DFT results

clean Si(111)-2×2 with adatoms, band of the Si-H stretch of SiH bonded to four Si (one mode per cell) at the reacting site after the step PH3(g) → PH2* + H* (at an adatom and the nearest rest atom (bare Si and bare Si)), A_cell = 1.5 nm² / r2SCAN+rVV10 (remark: not checked against measurements; this method's intensities are noisy on Si and Ge, and weak ones by twofold or more; the product may have lower forms) / IR intensity per cell from the dynamic dipole normal to the surface: 50 km/mol
hydroxylated α-cristobalite SiO₂(101) (single silanols, 4.9 OH/nm²), band of the symmetric Si-O stretch of O bonded to C and Si (mixed with the skeletal bend at Si bonded to C and three O; the higher in wavenumber of 2 such; one mode per cell) at the reacting site after the step O-H* + SiPh(OMe)3 → O-SiPh(OMe)2* + MeOH, A_cell = 1.6 nm² / rev-vdW-DF2 (remark: not checked against measurements; the product may have lower forms) / IR intensity per cell from the dynamic dipole normal to the surface: 30 km/mol
β-Si3N4(0001) with 6.0 NH2 and 6.0 NH per nm², band of the rock of NH2 bonded to Si (4 modes per cell) at the reacting site before the step N-H* + Hf(MeCp)2Me(OMe) → N-Hf(MeCp)2(OMe)* + CH4, 1.5 nm² cell / GGA-PBEsol (remark: not checked against measurements) / IR intensity per cell from the dynamic dipole normal to the surface: 2.4 km/mol